Computed values

Ni on the W site at the (112)[1-10] symmetric tilt grain boundary in C11b WSi2, areal solute density 1/0.82 nm⁻² by PBEsol (remark: not checked against measurements) => segregation energy from a substitutional site in bulk WSi2 (negative if bound) (most stable site) -0.53 eV
P substituting for Si at the coincidence interface of tetragonal WSi2(110) with Ta-terminated WC-type TaN(0001), substitutional at the Si site under greatest compression, 0.71 nm² per solute, 4:9 supercell matching, rotation 0.2°, in-plane strain in TaN of 3.1% and 2.3% by r2SCAN (remark: not checked against measurements; an idealized interface, with no sites tried inside the TaN) => segregation energy from a substitutional site in bulk WSi2 (negative if bound) -0.10 eV